DFT results

| formula | case | theory | remark | log10 of the reactive sticking probability at 300 °C, assuming no blocking by the layer |
|---|---|---|---|---|
| reaction Ru(CH2CHCHCH2)(PhEt)* → Ru(CH2CHCHCH2)* + PhEt* on Ru(0001) precovered with 7.5 O per nm² | 1.59 nm² cell, PhEt: ethylbenzene | harmonic transition-state theory on r2SCAN+rVV10//rev-vdW-DF2 | the same calculation in rev-vdW-DF2 missed its lab check on clean surfaces' barriers; the saddle is mainly another motion than the bond's breaking; may be too fast, as any rise to the separated fragments isn't counted | 0.0 |
| the reaction Mo(PhEt)2* → Mo(PhEt)* + PhEt* on Mo(110) precovered with 9.1 CO per nm² | 1.75 nm² cell, PhEt: ethylbenzene | harmonic transition-state theory on optB88-vdW//rev-vdW-DF2 | the same calculation in rev-vdW-DF2 missed its lab check on clean surfaces' barriers; the path may rise further; any barrier to entering the layer is left out; only an estimate, as no saddle converged; may be too fast, as any rise to the separated fragments isn't counted | 0.0 |
| (CH₃)₂NNH₂* → N(CH₃)₂* + NH₂* on the Rh(111) surface with 1.9 (Cp) nm⁻² preadsorbed | simulation cell of 1.57 nm² in the surface plane | harmonic transition-state theory on RPBE//rev-vdW-DF2 | any barrier to entering the layer is left out; may be too fast, as any rise to the separated fragments isn't counted | -9.5 |